Formula	System	Method	Remark	Result
a-InGaZnO4 (cooling rate 270 K/ps)	O atom (bonded to 1 In and 2 Ga; 3.90 Å from the defect) at an O vacancy with one H 3.5 Å away (charge -1; as H on metal; the missing O was bonded to 1 In and 3 Zn; the metals nearest to the vacant site are In at 1.6 Å, In at 1.8 Å, Zn at 2.0 Å, Zn at 3.6 Å and In at 3.9 Å)	HSE06 on r2SCAN geometries	such values missed their lab check; a learned potential made the glass; metals trap two of the electrons, and in HSE06 such forms are almost never as stable as charge +1; includes a lasting rearrangement of the glass	C_Q(¹⁷O) 5.45 MHz
amorphous In2O3	O atom (bonded to 4 In; 3.96 Å from the defect) at interstitial H (charge -1; as a hydroxyl; nearest metals In at 2.6 Å, In at 2.7 Å, In at 2.8 Å, In at 2.8 Å and In at 2.9 Å)	r²SCAN	such values missed their lab check; a learned potential made the glass; metals trap two of the electrons, and in HSE06 such forms are almost never as stable as charge +1; includes a lasting rearrangement of the glass; the sign means little, as η is near 1	C_Q(¹⁷O) 1.60 MHz; quadrupolar asymmetry parameter η_Q 0.93
non-crystalline In–Ga–Zn oxide with [In]:[Ga]:[Zn] = 3:2:1	O atom (bonded to 4 In; 3.20 Å from the defect) at an O vacancy holding two H (charge +2; as one H on metal and a hydroxyl; the missing O was bonded to 2 In and 1 Ga; nearest metals In at 2.0 Å, In at 2.1 Å, Ga at 2.8 Å, Ga at 3.0 Å and Ga at 3.4 Å)	HSE06 on r2SCAN geometries	such values missed their lab check; a learned potential made the glass; the sign means little, as η is near 1	C_Q(¹⁷O) 1.18 MHz
a-In-Ga-O (cation ratio In:Ga = 1:5)	O atom (bonded to 2 In and 1 Ga; 2.57 Å from the defect) at interstitial H (charge -1; as H on metal; nearest metals Ga at 1.6 Å, In at 2.3 Å, Ga at 3.0 Å, In at 3.1 Å and Ga at 3.2 Å)	HSE06 on r2SCAN geometries	such values missed their lab check; a learned potential made the glass; usually not the lowest form at this charge	C_Q(¹⁷O) 6.11 MHz
a-In-Zn-O (cation ratio In:Zn = 5:1)	O atom (bonded to 3 In; to 4 In without the defect; 3.45 Å from the defect) at an O vacancy holding one H (charge +1; as H on metal; the missing O was bonded to 2 In and 1 Zn; nearest metals Zn at 1.9 Å, In at 2.2 Å, In at 2.5 Å, Zn at 3.2 Å and In at 3.2 Å)	HSE06 on r2SCAN geometries	such values missed their lab check; a learned potential made the glass	C_Q(¹⁷O) 4.86 MHz
a-In-Zn-O (cation ratio In:Zn = 1:3)	O atom (bonded to 2 In and 1 Zn; to 3 In without the defect; 2.20 Å from the defect) at an O vacancy holding one H (charge +1; as H on metal; the missing O was bonded to 1 In and 3 Zn; nearest metals In at 1.8 Å, Zn at 2.1 Å, Zn at 2.2 Å, Zn at 2.2 Å and In at 3.3 Å)	LAK on r2SCAN geometries	such values missed their lab check; a learned potential made the glass	C_Q(¹⁷O) 3.26 MHz
amorphous In-Ga-Zn oxide (In:Ga:Zn = 10:1:1)	O atom (bonded to 3 In and 1 Zn; 3.73 Å from the defect) at interstitial H (charge +1; as a hydroxyl; nearest metals In at 2.6 Å, In at 2.6 Å, Zn at 2.7 Å, In at 2.8 Å and In at 3.3 Å)	r²SCAN	such values missed their lab check; a learned potential made the glass	C_Q(¹⁷O) 2.24 MHz; quadrupolar asymmetry parameter η_Q 0.83
a-In-Ga-O (cation ratio In:Ga = 1:2)	O atom (bonded to 1 In and 2 Ga at 1.88 to 2.26 Å), defect-free, quenched sample 7	r2SCAN with semicore states	such values missed their lab check; a learned potential made the glass; the sign means little, as η is near 1	C_Q(¹⁷O) -4.36 MHz
non-crystalline In–Ga–Zn oxide with [In]:[Ga]:[Zn] = 3:1:1	O atom (bonded to 3 In; 3.69 Å from the defect) at an O vacancy holding one H (charge +1; as H on metal; the missing O was bonded to 3 In and 1 Zn; nearest metals In at 2.1 Å, In at 2.2 Å, Zn at 2.2 Å, In at 2.4 Å and Ga at 2.9 Å)	HSE06 on r2SCAN geometries	such values missed their lab check; a learned potential made the glass	C_Q(¹⁷O) 3.11 MHz
a-Ga-Zn-O (cation ratio Ga:Zn = 1:1)	O atom (bonded to 1 Ga and 2 Zn at 1.82 to 1.91 Å) (the higher in coupling of 2 such), defect-free, quenched sample 7	LAK on r2SCAN geometries	such values missed their lab check; a learned potential made the glass	C_Q(¹⁷O) 3.57 MHz
a-Ga-Zn-O (cation ratio Ga:Zn = 2:1)	O atom (bonded to 2 Ga and 1 Zn; 3.40 Å from the defect) at interstitial H (charge +1; as a hydroxyl; nearest metals Ga at 2.3 Å, Ga at 2.5 Å, Ga at 2.5 Å, Ga at 2.7 Å and Zn at 2.8 Å)	r²SCAN	such values missed their lab check; a learned potential made the glass; includes a lasting rearrangement of the glass	C_Q(¹⁷O) 5.22 MHz; quadrupolar asymmetry parameter η_Q 0.60
non-crystalline In–Ga–Zn oxide with [In]:[Ga]:[Zn] = 2:1:2	O atom (bonded to 2 In and 2 Ga at 1.89 to 2.48 Å), defect-free, quenched sample 7	LAK on r2SCAN geometries	such values missed their lab check; a learned potential made the glass	C_Q(¹⁷O) 1.83 MHz